formula; symmetry; system; method; result
MgCu2WN4; I-42m; uniaxial [100] strain of +1.5%; PBEsol; "average DOS within approximately ±0.2 eV of the Fermi level 0.697 states/eV per atom; E(ε) − E(0) 0.671 meV per atom; uniaxial tensile stress (negative in compression) 1.228 GPa"
Ba2CuPd3Zn4; C222; +1% uniaxial strain along [100]; r²SCAN; "average DOS within approximately ±0.2 eV of the Fermi level 0.416 states/eV per atom; E(ε) − E(0) 0.196 meV per atom; uniaxial tensile stress (negative in compression) 0.358 GPa"
In2SnP; P63/mmc; -; optPBE-vdW; average DOS within approximately ±0.2 eV of the Fermi level 0.433 states/eV per atom
YMn2B6; Immm; -; r²SCAN; "average DOS within approximately ±0.2 eV of the Fermi level 0.333 states/eV per atom; electron spin polarization in an energy window around E_F -14.91 %; maximum local spin moment 1.909 μ_B"
Co5PtCu; I4mm; -; r²SCAN; "average DOS within approximately ±0.2 eV of the Fermi level 0.673 states/eV per atom; electron spin polarization in an energy window around E_F -58.11 %; maximum local spin moment 2.058 μ_B"
Co3Zn2B2; Cmmm; -; PBEsol+SOC; "average DOS within approximately ±0.2 eV of the Fermi level 0.772 states/eV per atom; maximum local spin moment 0.819 μ_B; highest atom-resolved orbital moment m_L in absolute value 0.037 μ_B"
SrPdCoAl5; Imm2; -; LDA; average DOS within approximately ±0.2 eV of the Fermi level 0.473 states/eV per atom
ScMnPd2; P4/mmm; -; r²SCAN; "average DOS within approximately ±0.2 eV of the Fermi level 0.452 states/eV per atom; avg. Fermi velocity v_F 4.388 10⁵ m/s; electron spin polarization in an energy window around E_F -73.94 %; maximum local spin moment 4.006 μ_B"
Co2Pt; Cmcm; -2.4% uniaxial strain along [100]; r2SCAN+rVV10; "average DOS within approximately ±0.2 eV of the Fermi level 0.631 states/eV per atom; electron spin polarization in an energy window around E_F -59.70 %; maximum local spin moment 2.010 μ_B; orbital magnetic moment of the most magnetic element 0.050 μ_B; E(ε) − E(0) 4.297 meV per atom; uniaxial tensile stress (negative in compression) -4.763 GPa"
HfCuGa2; Cmcm; at a pressure of 2 GPa; PBEsol; average DOS within approximately ±0.2 eV of the Fermi level 0.466 states/eV per atom
Mg4LaAl3; P4/mmm; -1% biaxial strain in the (100) plane; TM; "average DOS within approximately ±0.2 eV of the Fermi level 0.371 states/eV per atom; average in-plane normal stress (+ tensile, − compressive) -0.945 GPa"
Cu2Ni; P-3m1; -; r2SCAN+rVV10; "average DOS within approximately ±0.2 eV of the Fermi level 0.560 states/eV per atom; avg. Fermi velocity v_F 5.038 10⁵ m/s"